DFT results

MgNiBr₄ in C2/m, No. 12 (carriers: electrons) was studied in HSE06 with spin-orbit coupling where it matters, over all directions (remark: without spin-orbit coupling), where its me* equals 3.78 m_e. Within r2SCAN+rVV10, without spin-orbit coupling, over all directions, AlAsO₃ (aluminium arsenite) in R3̄, No. 148 is found to have a me* of 1.47 m_e. Within r2SCAN, without spin-orbit coupling, over all directions, Ca₂Mg₂As₂O in C2/m, No. 12 is found to have a me* of 0.45 m_e. MgGa₂GeN₄ in I4̄2m, No. 121 was studied in HSE06 with spin-orbit coupling where it matters, over all directions, where its me* equals 0.23 m_e. Within r2SCAN+rVV10, without spin-orbit coupling, over all directions, CsHgI₃ in C2/m, No. 12 is found to have a me* of 0.41 m_e. Within HSE06 with spin-orbit coupling where it matters, over all directions, Ag₂BeSiS₄ in I4̄, No. 82 is found to have a me* of 0.27 m_e. Within HSE06 with spin-orbit coupling where it matters, over all directions, ZnGaON in Pmc2₁, No. 26 is found to have a me* of 0.21 m_e. Within HSE06 with spin-orbit coupling where it matters, over all directions, Ga4GeSb2Te in I-42m is found to have a me* of 0.14 m_e. Within HSE06 with spin-orbit coupling where it matters, Ra₂PrInSe₅ in Cmc2₁, No. 36 (remark: without spin-orbit coupling) is found to have a me* of 0.25 m_e. Bi₂Sn₂Te₅ in P3̄m1, No. 164 was studied in r2SCAN+rVV10, without spin-orbit coupling, over all directions, where its me* equals 0.22 m_e. defect chalcopyrite zinc gallium telluride in I4̄, No. 82 was studied in HSE06 with spin-orbit coupling where it matters, over all directions, where its me* equals 0.42 m_e. Within HSE06 with spin-orbit coupling where it matters, over all directions, AgZnInTe₃ in Cm, No. 8 is found to have a me* of 0.10 m_e.